DFT results

Calculations on the reaction Si-CH3 + HBr → Si-Br + CH4 of one molecule with one Si-CH3 bond in Si₃₆N₂₂C₂₈H₅₄ model of a-SiCN:H at 39 at% H (at one 1.87 Å bond picked for a low transition state, with the attacked Si bonded to 1 N and 3 C, and the leaving C to 3 H and 1 Si at angles of 111°, 111° and 112° to the bond, before the molecule comes) with r2SCAN+rVV10 (remark: the glass is a bond-switching model) yield a Bader charge of the attacked Si of 2.88 e and a Bader charge of the leaving C of -0.70 e.
With transition-state theory on r2SCAN+rVV10, we obtain for the reaction [C5H14NSi]* + Hf(OtBu)4 → OtBu* + [C5H14NSi]Hf(OtBu)3* (Hf(OtBu)4 = tetrakis(tert-butoxo)hafnium) at a full inhibitor layer of (dimethylamino)trimethylsilane (bound by SiMe3(NMe2) → SiC5H14N* + ½ H2; 1.9 per nm²), less one molecule per cell, on bare Ru(0001) (1.57 nm² cell, gas at 10 Pa) (remark: not checked against measurements; from a constrained structure, not a true saddle; the final products' energy is unknown; with estimated vibrations) a log10 of the net rate per site in s⁻¹, ignoring competing reactions (150 °C) of -22.6, a log10 of the net rate per site in s⁻¹, ignoring competing reactions (250 °C) of -19.3 and a log10 of the net rate per site in s⁻¹, ignoring competing reactions (350 °C) of -17.0.
With harmonic transition-state theory on rev-vdW-DF2, we obtain for the reaction cyclo[C(CCH)CHCHCHCHCH]* → cyclo[C(CCH)CCHCHCHCH]* + H* on Mo(110) precovered with 10.7 O per nm² (slab area 1.12 × 10⁻¹⁴ cm² per cell) (remark: this method missed its lab check on clean surfaces' barriers; the layer has a lower arrangement that the search missed; the layer rearranges into a higher form than its reference, and a lower one may exist; any barrier to entering the layer is left out) a log10 of the reaction probability per collision from the gas (300 °C, if the layer doesn't block it) of 0.0.
With r²SCAN, we obtain for an O atom (bonded to 2 Ga and 2 Zn; 2.86 Å from the defect) at an O vacancy (charge 0; the missing O was bonded to 2 Ga and 1 Zn; nearest metals Zn at 1.4 Å, Ga at 1.6 Å, Ga at 2.6 Å, Ga at 3.2 Å and Zn at 3.5 Å) in amorphous InGaZnO₄ cooled from the melt at 3 K/ps (remark: not checked against measurements; a learned potential made the glass; with the core hole its sign may differ) an initial-state O 1s binding-energy shift (relative to its element's mean in the defect-free film) of 0.32 eV and an initial-state O 1s binding-energy shift (relative to the same atom without the defect) of -0.07 eV.